## Be26GeS27 [F-43m, No. 216]
r2SCAN results
volumetric mass density: 2.42 g/cm³
decomposition energy ΔEd (compound minus competing phases): 51 meV atom⁻¹
cohesive energy (E_coh): 4.51 eV/atom

## Ta7C6 [I4/mmm, No. 139]
r2SCAN results
volumetric mass density: 14.52 g/cm³
decomposition energy ΔEd (compound minus competing phases): 74 meV atom⁻¹
cohesive energy (E_coh): 8.44 eV/atom
density of states at the Fermi level: 0.36 per eV per atom

## Mg3RuGa2 [Immm, No. 71]
r2SCAN results
volumetric mass density: 4.90 g/cm³
decomposition energy ΔEd (compound minus competing phases): 38 meV atom⁻¹
cohesive energy (E_coh): 3.06 eV/atom
density of states at the Fermi level: 0.34 per eV per atom

## RuRh2 [R-3m, No. 166]
r2SCAN results
volumetric mass density: 12.44 g/cm³
decomposition energy ΔEd (compound minus competing phases): 6 meV atom⁻¹
cohesive energy (E_coh): 5.73 eV/atom
density of states at the Fermi level: 1.09 per eV per atom